Calculated properties

Calculations on Zn₂InAl₃O₈ [No. 8] (under uniaxial strain of +1% in the [100] direction) with DFT-PBE (remark: doubtful) yield a m_h* (harmonic average over directions) of 2.000 m₀.

Calculations on Zr₂Ta [No. 156] with optB88-vdW yield an E_f of 0.1 eV atom⁻¹.

With r2SCAN+rVV10, we obtain for Mo4SSe4Te3 [P3m1] a single-crystal elastic constant C44 of 15.87 GPa and a Poisson's ratio (Hill) of 0.212.

With SevenNet-l3i5 (machine-learned potential), we obtain for In₄PAs₂Sb [No. 160] (+1% (0001) biaxial strain) a strain energy of 1.631 meV per atom and a mean biaxial stress (tension positive) of 0.845 GPa.

With DFT-PBEsol, we obtain for AuYTe₂ [No. 156] (constrained to the AuBiTe₂ lattice) a calculated E_g of 0.2 eV.

Calculations on TiIrGe₂ [No. 31] with SCAN (remark: doubtful: it includes the strain energy of another functional's geometry) yield an E_f of -0.5 eV atom⁻¹.

Calculations on WCo₆ [No. 139] with DFT-PBEsol yield a V/N of 11 Å³/atom.

With PBE+D3(BJ), we obtain for rhombohedral WS₂ (-2% (101̄0) biaxial strain) a lowest Γ-point phonon frequency excluding acoustic modes (imaginary reported as negative) of 298.4 cm⁻¹.

With SevenNet-0 (machine-learned potential), we obtain for TaNb₅As₂P₄ [No. 44] an E_f of -0.8 eV atom⁻¹.

With rev-vdW-DF2, we obtain for β-ZrNI (-0.5% (0001) biaxial strain) a V/N of 21 Å³/atom.

With revTPSS, we obtain for GeSiO₄ [No. 12] (remark: doubtful: it includes the strain energy of another functional's geometry) an E_f of -2.2 eV atom⁻¹.

Calculations on Sn6C5Ge [R3] with HSE06@PBE yield a calculated E_g of 0.8 eV.

With DFT-HSE06, we obtain for In₂CS [No. 156] (+1% (0001) biaxial strain) a calculated lowest direct bandgap of 0.464 eV.

With DFT-PBEsol, we obtain for a 2D form of C (+2% in-plane uniaxial strain perpendicular to the shortest lattice vector) (remark: doubtful: the k-mesh, or the interpolation on it, may be too coarse; without LO-TO splitting) an ω_max(Γ) of 1546 cm⁻¹.

Calculations on SmRuSi [No. 129] (+2.4% (001) biaxial strain) with DFT-PBEsol yield a strain perpendicular to the (001) plane of -1.990 %.

Calculations on ScInN₂ [No. 12] (+1.5% (001) biaxial strain) with MACE-MPA-0 (machine-learned potential) yield a V/N of 12 Å³/atom.

Calculations on L10 NiFe (under an applied pressure of 5 GPa) with DFT-PBEsol yield a lowest Γ-point phonon frequency excluding acoustic modes (imaginary reported as negative) of 221.3 cm⁻¹.

With DFT-r2SCAN, we obtain for Si₅Ge₃Sn₂ [No. 160] (under uniaxial strain of +1.2% in the [0001] direction) a unit-cell parameter a of 4.049 angstrom, a unit-cell parameter c of 50.36 angstrom, a ρ_calc of 4.151 g/cm³, a mean nearest-neighbour distance of 2.448 angstrom, a shortest Si–neighbor distance in the first coordination shell of 2.372 angstrom and a maximum distance from Si to its first-shell neighbors of 2.607 angstrom.

Calculations on KSrWNbO₆ [No. 216] with PET-OMat-S (machine-learned potential) (remark: without LO-TO splitting) yield an ω_max(Γ) of 797 cm⁻¹.

With DFT-PBEsol, we obtain for Ti₄InAlC₂ [No. 187] a V/N of 14 Å³/atom.

Calculations on LaPtZnGa [No. 160] with PET-OMAD-S (machine-learned potential) (remark: without LO-TO splitting) yield an ω_max(Γ) of 197 cm⁻¹.

Calculations on a sheet of HSnPO3 (+2.25% uniaxial strain in its plane, at right angles to a shortest lattice vector) with DFT-r2SCAN yield a m_h* (harmonic average over directions) of 1.958 m₀, a strain energy of -0.068 meV per atom and an in-plane uniaxial stress (+ tensile, − compressive) of 0.175 N/m.

With DFT-PBEsol, we obtain for PdNiGe₂ [No. 26] (under uniaxial strain of -2.25% in the [010] direction) a density of states within about 0.2 eV of the Fermi energy of 0.248 states/eV per atom, a strain energy of 2.786 meV per atom and a σ (uniaxial, tension positive) of -2.537 GPa.

With DFT-r2SCAN, we obtain for Al₂S₃ [No. 148] (constrained to the Cr₂S₃ lattice) (remark: without LO-TO splitting) an ω_max(Γ) of 466 cm⁻¹.

Calculations on Pb2TiSnO6 [Pmm2] with WC yield a calculated E_g of 2.1 eV.

With DFT-r2SCAN, we obtain for Na₂MoO₃ [No. 12] a mean distance between the molybdenum site and the 6 closest atoms of 2.077 angstrom.

With GFN1-xTB (tight binding), we obtain for TaTi₄C₅ [No. 166] (uniaxially strained by +3% along [0001], zero transverse strain) a strain energy of 11.01 meV per atom and a σ (uniaxial, tension positive) of 12.42 GPa.

With DFT-r2SCAN, we obtain for Cs2Pd2PtS4 [Fmmm] (remark: doubtful) an average electron effective mass of 1.43 m₀.

Calculations on HfVS₄ [No. 119] (under an applied pressure of 5 GPa) with WC yield a density of states within about 0.2 eV of the Fermi energy of 0.477 states/eV per atom, a spin polarisation in the vicinity of the Fermi level of 22.78 % and a largest local spin magnetic moment μ_spin of 0.467 Bohr magnetons.

With PBE+D4, we obtain for GaSb-I (+2.4% (110) biaxial strain) a V/N of 30 Å³/atom.

Calculations on BaSe [No. 194] (0.5 GPa, relaxed from P63/mmc) with PET-OMat-S (machine-learned potential) yield a compression modulus of 35 GPa. When BaSe (NaCl type, Fm-3m) at ambient pressure is measured, the bulk modulus is 36 GPa (mean cation polyhedral modulus, equals crystal's by symmetry).

Calculations on Sr2FeVO6 [P4/mmm] (at 8 GPa) with DFT-PBE yield a density of states within about 0.2 eV of the Fermi energy of 0.254 states/eV per atom, a spin polarisation in the vicinity of the Fermi level of -33.96 % and a largest local spin magnetic moment μ_spin of 2.649 Bohr magnetons.